Simulation summary

compound & space group & system & theory & remark & result & experimental value \\
\hline
monoclinic Tl₂HgCdInTa₃O₁₄ & C2/c, No. 15 & - & r2SCAN+rVV10 & - & enthalpy of formation -2.09 eV/atom & - \\
rhombohedral WSi₂N₄ & R3m, No. 160 & - & r2SCAN+rVV10 & - & bulk modulus B 142 GPa & - \\
tetragonal FeCoAl₂ & I4/mmm, No. 139 & - & r²SCAN & - & shear modulus μ 111 GPa; Young's modulus of elasticity 270 GPa & - \\
tetragonal Cu₄ZnS₃ & I-4m2, No. 119 & - & r²SCAN & - & magnetic moment 0.00 μB per atom & - \\
orthorhombic CsY₆Si₈ & Immm, No. 71 & - & r²SCAN & - & shear modulus μ 43 GPa; Young's modulus of elasticity 103 GPa & - \\
rhombohedral Sc₃V₆C₈ & R-3, No. 148 & - & r²SCAN & - & shear modulus μ 167 GPa; Young's modulus of elasticity 392 GPa & - \\
CoSi & Pnma & - & r²SCAN & - & density 6.29 g/cc; formation energy ΔE_cp relative to the most competing phases 53 meV per atom; cohesive energy E_c 5.12 eV/atom & CoSi (P213): density = 6.56 g/cm³ (300 K) \\
rhombohedral NiGaSi & R-3m, No. 166 & - & r²SCAN & - & V/N 13.8 Å^3/atom & - \\
(001)-oriented tetragonal LaRuGe surface & P4/nmm, No. 129 & - & r²SCAN & on (001), next to La & r²SCAN co-adsorption energy of adjacent CH₄ fragments 0.48 eV & - \\
(100)-oriented tetragonal TiVN surface & I-4m2, No. 119 & - & r²SCAN & - & surface energy per unit area 1.92 J/m^2 & - \\
trigonal Bi₂Te₃O₁₂ & P-3m1, No. 164 & - & HSE & - & computed minimum direct band gap 4.13 eV & - \\
tetragonal Cs₂Ba₄CuZn₄Ge₄Si₂₅ & I-4, No. 82 & compare: mixture & RPBE & - & GGA-RPBE energy gap 0.00 eV & - \\
cubic MgO (magnesium oxide) & Fm-3m, No. 225 & (100) surface, against: Si & HSE06, as a correction to r2SCAN+rVV10 & - & IP_HSE06 6.09 eV; HSE06 electron affinity -0.59 eV & ionisation energy = 6.7 eV (rock-salt, (100) face); MgO (rocksalt, Fm-3m): electron affinity = 0.85 eV (300 K) \\
LaAl2As3 & Cmc21 & (100) surface & r²SCAN & perhaps lowered by a distortion & surface energy per unit area 0.61 J/m^2 & - \\
tetragonal CoSn₂ (cobalt distannide) & I4/mcm, No. 140 & (211) surface & r²SCAN & - & work function Φ 4.38 eV & - \\
orthorhombic W₅Al₂B₄ & Immm, No. 71 & - & r²SCAN & - & density 13.33 g/cc; formation energy ΔE_cp relative to the most competing phases 25 meV per atom; cohesive energy E_c 6.83 eV/atom; density of states at the Fermi level 0.30 per eV per atom & - \\